Sn6As2Te3Se in C2/m by r²SCAN+rVV10 → formation energy -0.2 eV per atom
Ba2ScTiS6 in R-3m by r2SCAN → Ti–S nearest-neighbor distance 2.36 Å, Sc–S nearest-neighbor distance 2.49 Å, Ba–S nearest-neighbor distance 3.38 Å
AgO6TaTe in P-31c by r2SCAN → number of electrons in occupied 4d states per Ag atom 9.9, centroid of the occupied Ag 4d PDOS (E_VBM = 0) -1.05 eV, number of electrons in occupied 5d states per Ta atom 2.3, centroid of the occupied Ta 5d PDOS (E_VBM = 0) -5.07 eV, number of electrons in occupied 5s states per Te atom 0.7, centroid of the occupied Te 5s PDOS (E_VBM = 0) -10.64 eV
CrGdO6Se in P-31c by r²SCAN+U → Se–O nearest-neighbor distance 1.80 Å, Cr–O nearest-neighbor distance 1.97 Å, Gd–O nearest-neighbor distance 2.33 Å
AgIrF6 in R-3 by r²SCAN shifted to the HSE06 gap → n_∞ 2.41, high-frequency dielectric constant ε_∞ 5.79, real refractive index (589 nm) 2.28, birefringence in the long-wavelength limit 0.589, double refraction for 589 nm light 2.587, direct-transition absorption onset at α = 1 × 10⁴ cm⁻¹ 1.39 eV
Ag7Zn2 in P-62m by r2SCAN → elastic shear modulus 28.6 GPa, E 78.5 GPa, Poisson's ratio (μ) 0.37, D_calc 9.83 g/cm3, bulk modulus −V(∂P/∂V) 103 GPa, universal anisotropic index 0.54
AuLa4Zn in Pnma by r2SCAN → mean net atomic charge of La from Bader analysis 0.92 e, mean net atomic charge of Au from Bader analysis -1.99 e, mean net atomic charge of Zn from Bader analysis -1.68 e
AgGa7Al3 in P3m1 by r2SCAN → unscreened free-electron (Drude) plasma energy 5.98 eV, minimum Drude plasma frequency over polarization directions 5.18 eV, energy of the lowest-lying plasmon 13.80 eV, plasmonic FOM (−Re ε/Im ε) at 633 nm 1.2, solar absorptivity of the opaque material 16 %, visible light transmittance of a 10 nm film 9 %
MnPtSbO6 in Pc by r²SCAN+U → mean net atomic charge of Mn from Bader analysis 1.92 e, mean net atomic charge of Pt from Bader analysis 1.72 e, mean net atomic charge of Sb from Bader analysis 3.05 e, mean net atomic charge of O from Bader analysis -1.11 e
Ag4In3Sr2Zn in P-4m2 by r2SCAN → DOS at the Fermi level 0.56 per eV per atom
B24LaSr3 in Cmmm by r2SCAN → bulk modulus B_0 161 GPa
ZnSb2 in P43212 by r²SCAN+rVV10 → dE_g/dP -3.6 meV/GPa, calculated derivative of the band gap with respect to ln V 0.17 eV, calculated logarithmic volume derivative of the minimum direct bandgap -2.52 eV, bulk modulus −V(∂P/∂V) 47.0 GPa
Hf5NbN6 in C2/m by r2SCAN → Hf 5d partial density of states at the Fermi level per eV per Hf atom 0.39, Nb 4d partial density of states at the Fermi level per eV per Nb atom 0.47, N 2p partial density of states at the Fermi level per eV per N atom 0.088
Cl6InNa2Tb in R3 by r²SCAN+rVV10 → splitting of the top two valence bands 1.60 eV
La3Au4Zn4 in Immm by r2SCAN → mean La Bader volume 22.6 Å3, mean Au Bader volume 27.4 Å3, mean Zn Bader volume 17.1 Å3
Fe8GaNb3 in P3m1 by r2SCAN → Nb 4d partial density of states at the Fermi level per eV per Nb atom 1.16, Fe 3d partial density of states at the Fermi level per eV per Fe atom 0.59, Ga 4s partial density of states at the Fermi level per eV per Ga atom 0.024, Ga 4p partial density of states at the Fermi level per eV per Ga atom 0.25
AuCl2Se6 in P-1 by r²SCAN+rVV10 → mean net atomic charge of Au from Bader analysis 0.45 e, mean net atomic charge of Se from Bader analysis 0.10 e, mean net atomic charge of Cl from Bader analysis -0.51 e
AgCaLaSn in F-43m by r2SCAN → Ca–Ag nearest-neighbor distance 3.32 Å, La–Ag nearest-neighbor distance 3.32 Å, La–Sn nearest-neighbor distance 3.32 Å
Cr5Al8 in R3m by HSE06 → calculated band-gap energy 0.0 eV
FeO6PaRa2 in Fm-3m by HSE06 → highest Fe on-site moment magnitude within atom-centered spheres 4.09 μB
CGaTi3 in Pmmn by r2SCAN → plasma energy 2.42 eV, v_F,rms 2.61 ×10⁵ m/s, figure of merit ρ_0λ 24.4 ×10⁻¹⁶ Ω m², min. plasma freq. 1.79 eV, plasma frequency along the direction where it is highest 3.10 eV, product of resistivity and electron mean free path along the most favourable axis 17.2 ×10⁻¹⁶ Ω m²
LaY15O24 in C2 by r2SCAN → number of electrons in occupied 5d states per La atom 1.2, centroid of the occupied La 5d PDOS (E_VBM = 0) -1.90 eV, number of electrons in occupied 4f states per La atom 0.2, centroid of the occupied La 4f PDOS (E_VBM = 0) -0.94 eV, number of electrons in occupied 4d states per Y atom 1.2, centroid of the occupied Y 4d PDOS (E_VBM = 0) -1.90 eV
CaMg2Au8 in C2/m by r2SCAN → absorption cross section per unit volume of a small sphere in water from 400 to 700 nm 23 μm²/μm³, absorption cross section per unit volume of a small sphere in water from 700 to 1350 nm 3.2 μm²/μm³
ordered Y2AsTe0.5Se0.5 in P2/m by r²SCAN+rVV10 → formation energy -1.9 eV per atom
Nb2O5 in P-1 by r²SCAN shifted to the HSE06 gap → n_a(589 nm) 2.26, refractive index at 589 nm for light polarized at 26° to b 2.26, principal refractive index at 589 nm (axis inclined 27° to c) 2.32 [measured: Nb2O5 (B, C2/c): refractive index = 2.64 (at 632.8 nm)]
AsHgNa3 in P21/m by r²SCAN+rVV10 → splitting of the top two valence bands 0.16 eV
PbSSe2Sn2 in Fmm2 by r²SCAN+rVV10 shifted to the HSE06 gap → n_∞ 6.14, high-frequency dielectric constant ε_∞ 37.7, real refractive index (589 nm) 5.02, birefringence in the long-wavelength limit 0.331, double refraction for 589 nm light 0.633, direct-transition absorption onset at α = 1 × 10⁴ cm⁻¹ 0.29 eV
Br12La7Ru in R-3 by r²SCAN+rVV10 → formation energy -1.9 eV per atom
Ag4Mn3Te8 in R-3m by r²SCAN+rVV10 → formation energy -0.2 eV per atom
CuMoTiZr in F-43m by r2SCAN → absorption cross section per unit volume of a small sphere in water from 400 to 700 nm 12 μm²/μm³, absorption cross section per unit volume of a small sphere in water from 700 to 1350 nm 3.5 μm²/μm³
O8Ti3Zn2 in C2/m by HSE06 → calculated band-gap energy 3.9 eV
GeLi2Pd3 in P-3m1 by r2SCAN → ε″ (interband, 0.5 eV) 64, ε″ (interband, 0.75 eV) 54, ε″ (interband, 1 eV) 33, ε″ (interband, 1.25 eV) 24, ε″ (interband, 1.5 eV) 17, ε″ (interband, 2 eV) 12